Calculated properties

Compound	Space group	Functional	Remark	B/G ratio	v_l [km/s]	Shear wave velocity [km/s]	Average sound velocity [km/s]	Debye temperature [K]	Glass limit of κ_lat [W/mK]
Ru2ScTa	Fm-3m	DFT (r2SCAN)	metallic, and in good metals electrons carry most of the heat	1.97	5.73	3.15	3.51	417	1.1